Simulation summary

## a-Al₂O₃ with a surface OH coverage of 7.2 per nm², MoO2Cl2 adsorbed on a full inhibitor layer of pyrrole (bound by pyrrole + OH* → C4H4N* + H2O; 2.7 per nm²), at a gas pressure of 10 Pa, in a 1.11 nm² simulation cell
transition-state theory on rev-vdW-DF2//r²SCAN+rVV10 results
remark: not checked against measurements; one patch of a glass that a learned potential made; the slab has a lower form; with estimated vibrations
log10 of the equilibrium fractional coverage by the intact molecule, ignoring reactions (400 °C): -6.3

## gaseous BH2(SiMe3), name: (trimethylsilyl)borane
ωB97M-V//ωB97X-D3(BJ) results
remark: not checked against measurements
vertical ionization energy: 9.73 eV
adiabatic ionization energy (the cation is rearranged): 8.27 eV
vertical electron affinity: 0.34 eV
adiabatic electron affinity: 0.63 eV
anion vertical detachment energy: 0.77 eV

## AlMe3 adsorbed on α-cristobalite SiO2(101) with 2.4 OSiMe3 and 2.4 OH per nm², associative (non-dissociative) adsorption at 0.61 nm⁻²
HSE06-D3//r²SCAN+rVV10 results
remark: not checked against measurements; distant slab atoms move, so it may depend on the cell's size; one of several forms of this termination; counts from the monomer, though the vapour can be largely dimers
adsorption energy (negative if bound): -0.97 eV

## gas-phase dissociation SeMe(SH)⁻ → SeMe⁻ + SH
ωB97M-V//ωB97X-D3(BJ) results
remark: not checked against measurements
dissociation energy at 0 K: 1.34 eV

## Si-doped wurtzite GaN with Si on 18.8% of cation sites and charge-compensating vacancies on 6.25% of cation sites, zero pressure, single Ga₃₆Si₉N₄₈ SQS realization, lowest switching path found with all atoms free to move independently, 48 f.u.
HSE06 on r²SCAN+rVV10 geometries results
calculated band gap (at the transition state): 3.00 eV

## In₃Sr (space group P6₃/mmc, No. 194), geometry optimized at the r²SCAN level
LAK + Boltzmann transport with a constant mean free path results
remark: the same calculation in r2SCAN missed its lab check
apparent carrier density from the size of the mean Hall coefficient at 295 K: 1.47 ×10²² cm⁻³
Hall mobility at 295 K per nm of mean free path: 3.04 cm²/(V s)

## beta-Si₃N₄ (0001) surface bearing 6.0 NH₂ and 6.0 NH per nm², etch step (*N)SiF3 + HF(g) → *NH + SiF4(g) (HF breaking the last Si-N back bond, with a neighbouring group of the surface as the proton's relay; once the site has reacted with 2 HF; the site also has a dative bond to *NH2), periodic surface cell, 1.50 nm² in area
r²SCAN+rVV10 results
length of the new N-H bond in the product (shorter of two): 1.01 Å
length of the new N-H bond in the product (longer of two): 1.01 Å

## substitutional Ni on Al sites at the Σ3 (111)[1-10] STGB in CsCl-structured NiAl, 1.76 solute atoms/nm²
r²SCAN + Landauer transport results
remark: this method missed its lab check on pure metals' clean boundaries; may not be converged
specific resistance added to the clean boundary's: 0.234 fΩ m²
specific resistance: 0.933 fΩ m²
mean electron reflection probability: 50.2 %
Landauer conductance per area: 0.5379 ×10¹⁵ S/m²

## B-Lu co-doped wurtzite AlN with 8.33% B and 8.33% Lu on the cation sites, zero pressure, one Al₄₀B₄Lu₄N₄₈ SQS, single-domain state
r²SCAN+rVV10 results
clamped-ion piezoelectric constant e33: -0.47 C/m²
internal-strain part of the piezoelectric constant e33: 2.07 C/m²
clamped-ion elastic constant C33: 460 GPa

## F⁻ attack on a Si(OH)F₂-OSiH₃ cluster representing SiO₂ with Si–O bond rupture in aqueous medium, 2 additional explicit water molecules, 1 M etchant, associative mechanism
PBE0-D3(BJ)/SMD//B3LYP-D4 results
remark: this method missed its lab check; in ωB97M-V/SMD it lies below a neighboring minimum, so is no barrier from that side
Gibbs energy of the second transition state relative to the separated reactants (Si-O forms, 25 °C): 12.4 kJ/mol

## the gas-phase dissociation SeMe(vinyl)⁺ → Se(vinyl) + CH3⁺
ωB97M-V//ωB97X-D3(BJ) results
remark: not checked against measurements
dissociation energy at 0 K: 4.29 eV

## amorphous Ga-Zn oxide (Ga:Zn = 1:2), O atom (bonded to 1 Ga and 2 Zn; 3.23 Å from the defect) at an O vacancy (charge 0; the missing O was bonded to 4 Zn; nearest metals Zn at 1.5 Å, Zn at 1.5 Å, Zn at 1.8 Å, Ga at 2.9 Å and Zn at 3.0 Å)
LAK on r²SCAN geometries results
remark: such values missed their lab check; a learned potential made the glass
quadrupole coupling C_Q of ¹⁷O: 5.70 MHz

## gaseous Fe(OAc)2, name: bis(acetato)iron
ωB97M-V without VV10//ωB97X-D3(BJ) results
dipole moment: 0.09 D

## Ge, diffusion of interstitial vanadium, path: the lowest for long-range travel, charge +1
DD-r²SCAN results
remark: the same calculation in r2SCAN missed its lab check
lowest principal value of the saddle's elastic dipole less the ground state's orientation average (positive if it expands the crystal): 2.5 eV
middle principal value of the saddle's elastic dipole less the ground state's orientation average (positive if it expands the crystal): 3.9 eV
highest principal value of the saddle's elastic dipole less the ground state's orientation average (positive if it expands the crystal): 5.2 eV

## O vacancy near the amorphous SiO₂/amorphous InGaZnO₄ interface, 1.6 Å into the amorphous SiO2 from interface 1, total charge 0, reaction: the O vacancy + H2 → 2 H on its cations
RPBE results
remark: one path at one site in one model; the bonds that change differ from those named; may include a change elsewhere in the stack; not checked against measurements
energy of the initial state relative to the neutral site alone and H2 in the gas: 0.11 eV
energy of the transition state relative to the neutral site alone and H2 in the gas: 2.21 eV
energy of the final state relative to the neutral site alone and H2 in the gas: 0.49 eV

## reaction SiC* → C* + Si* on Si-terminated C54-TiSi2(111)
harmonic transition-state theory on optB88-vdW//rev-vdW-DF2 results
remark: the same calculation in rev-vdW-DF2 missed its lab check on barriers; the surface itself rearranges
log10 of the backward rate constant in s⁻¹ (300 °C, per site at unit coverages): 7.3

## SiBrCH₃ adsorbed on the (110) facet of Mo₃Si with Si as the terminating layer
optB88-vdW//rev-vdW-DF2 results
remark: the same calculation in rev-vdW-DF2 missed its lab check; some starts fell apart, so it may be short-lived
formation energy (against CH4(g), SiH4(g), HBr(g) and H2(g)): -1.68 eV

## Mo(110)-(2×1) with 0.5 ML of O in threefold hollow sites, surface Mo atom (bonded to O and 10 Mo, and to N of the adsorbate; 0.9 Å below the adsorbate-free surface's top heavy atom; one of 2 alike) beside reacted ZrCp(NMe2)3 (split into C9H17N2Zr (on Mo and O) and C2H6N (on Mo)), at a coverage of 0.89/nm²
PBEsol ΔSCF on r²SCAN+rVV10 geometries results
remark: its lab check passed, but had no case like this; other products may be lower
core-level Mo 3d5/2 binding energy (from the Fermi level, calibrated to one measured line): 228.02 eV
core-level Mo 3d5/2 binding-energy shift (relative to the substrate's own line): 0.12 eV

## film of SiO₂ on (110) Si₀.₇₅Ge₀.₂₅ fully strained to Si, Si atom (bonded to 4 Si at 2.38 to 2.54 Å; 1.4 Å from the defect's centre; 0.3 Å into the Si0.75Ge0.25 from the interface) at an O vacancy (charge 0; 0.9 Å into the amorphous SiO2 from the interface) in a stack
HSE results
remark: one small model of the interface
intrinsic-atomic-orbital (IAO) charge of Si (ground state): -0.13 e

## elementary step NCCHO* + * → CHCN* + O* on Cu(111)
harmonic transition-state theory on RPBE//rev-vdW-DF2 results
remark: the reactant is unbound in this method, so this means little
log10 of the forward rate constant in s⁻¹ (200 °C): -2.8
log10 of the forward rate constant in s⁻¹ (300 °C): -0.1
log10 of the forward rate constant in s⁻¹ (400 °C): 1.7

## monoclinic ZrO₂, Pdᵢ
HSE results
remark: a lower state may be missing; a further charge may be stable; the carriers may be the host's own; a charge may not be stable; this method missed its lab check
highest stable charge: 4 e

## elementary step cyclo[C(CH)CHCHCHCH]* → cyclo[C(C)CHCHCHCH]* + H* on the Ir(211) surface
harmonic transition-state theory on r²SCAN+rVV10//rev-vdW-DF2 results
remark: the same calculation in rev-vdW-DF2 missed its lab check on barriers
log10 of the forward rate constant in s⁻¹ (200 °C): 10.8
log10 of the forward rate constant in s⁻¹ (300 °C): 11.2
log10 of the forward rate constant in s⁻¹ (400 °C): 11.5
log10 of the backward rate constant in s⁻¹ (300 °C, per site at unit coverages): 4.5

## the reactant complex of the gas-phase oxidative addition IrCl(CO)2 + SiH2Cl2 → Ir(SiH2Cl)Cl2(CO)2, singlet
PW6B95-D3(BJ)//ωB97X-D3(BJ) results
remark: not checked against measurements
enthalpy at 298 K relative to the separated reactants: -66.8 kJ/mol

## amorphous In-Zn-O with In:Zn = 1:2, O atom (bonded to 4 In; 2.78 Å from the defect) at an O vacancy holding one H (charge +1; as H on metal; the missing O was bonded to 1 In and 3 Zn; nearest metals Zn at 1.6 Å, Zn at 2.3 Å, In at 2.3 Å, Zn at 2.9 Å and Zn at 3.6 Å)
r²SCAN results
remark: such values missed their lab check; a learned potential made the glass; includes a lasting rearrangement of the glass
quadrupole coupling C_Q of ¹⁷O: 2.34 MHz
field-gradient asymmetry η: 0.69

## non-crystalline InGaZnO₄, Ga atom (with a share of the trapped electrons; neighbours O at 1.87, 1.88 and 1.93 Å; nearest metal In at 2.66 Å; 2.78 Å from the defect) at interstitial H (charge -1; as a hydroxyl; nearest metals Zn at 2.4 Å, Zn at 2.4 Å, Zn at 2.5 Å, In at 2.7 Å and Ga at 2.8 Å)
HSE06 on r²SCAN geometries results
remark: such values missed their lab check; a learned potential made the glass; metals trap two of the electrons, and in HSE06 such forms are almost never as stable as charge +1; includes a lasting rearrangement of the glass
quadrupole coupling C_Q of ⁷¹Ga: 22.6 MHz
field-gradient asymmetry η: 0.49

## gas-phase dissociation ZnEt(nPr) → Zn(nPr) + C2H5
CCSD(T)//ωB97X-D3(BJ) results
remark: not checked against measurements
bond dissociation energy at 0 K: 2.92 eV

## the gas-phase protolysis Ru(C2H5)Cp(CO)2 + HI → Ru(C2H5)I(CO)2 + CpH
ωB97M-V//ωB97X-D3(BJ) results
Eckart tunneling factor at the highest transition state (100 °C): 1.1
Eckart tunneling factor at the highest transition state (200 °C): 1.1
Eckart tunneling factor at the highest transition state (300 °C): 1.1
Eckart tunneling factor at the highest transition state (400 °C): 1

## *OSiO → *SiO + *O on t-MoSi₂(112) (tetragonal phase, Si-terminated)
harmonic transition-state theory on r²SCAN+rVV10//rev-vdW-DF2 results
remark: the same calculation in rev-vdW-DF2 missed its lab check on barriers; the surface itself rearranges
log10 of the forward rate constant in s⁻¹ (200 °C): -0.5
log10 of the forward rate constant in s⁻¹ (300 °C): 1.9
log10 of the forward rate constant in s⁻¹ (400 °C): 3.5
log10 of the backward rate constant in s⁻¹ (300 °C, per site at unit coverages): 8.5

## perovskite BaTiO₃:Ca (1 Ca_Ba per 8 f.u.), R3m phase, no external stress, a ≤ b ≤ c in pseudocubic notation
r²SCAN+rVV10 results
remark: not checked against measurements; functionals give different space groups
lattice constant a: 3.986 Å
lattice constant b: 3.986 Å
lattice constant c: 3.986 Å
volume per formula unit: 63.35 Å³
mean bond angle at the anions that join octahedra: 172.2 degrees
largest deviation of a cell angle from 90°: 0.2 degrees

## gas-phase dissociative electron attachment e⁻ + Si(NH2)(OMe)3 → Si(NH2)(OMe)2⁻ + OCH3
ωB97M-V//ωB97X-D3(BJ) results
remark: not checked against measurements
thermochemical threshold energy at 0 K: 3.99 eV

## the gas-phase reaction NbF4(hmds) → NbF4 + hmds, hmds: bis(trimethylsilyl)amido
CCSD(T)//PBE0-D3(BJ) results
remark: not checked against measurements
bond dissociation enthalpy at 298 K: 393.4 kJ/mol

## A-type La₂O₃, W_La
r²SCAN with HSE06 band edges results
remark: a further charge may be stable
highest stable charge: 3 e
lowest stable charge: -3 e